{"compound": "the aqueous oxidation of the Si-H bond of SiH3-H by ClO⁻", "system": "3 further explicit waters, etchant at 1 mol/L, multistep oxidation", "method": "DLPNO-CCSD(T)/CBS//B3LYP-D4 plus ωB97M-V/SMD solvation", "remark": "this method missed its lab check; no saddle was found, so a constrained structure stands in for it", "Gibbs free energy of the first transition state (Si-O bond formation) relative to the separated reactants at 25 °C [kJ/mol]": 59.9}